Computed values

harmonic transition-state theory on RPBE//rev-vdW-DF2 gives the dissociation of adsorbed MoO2Br2 into adsorbed MoOBr2 and O on Al-precovered Mo(321) (5.4 Al atoms per nm²) (surface cell area 1.11 nm²) (remark: may be too fast, as any rise to the separated fragments isn't counted) a log10 of the reactive sticking coefficient at 300 °C of 0.0.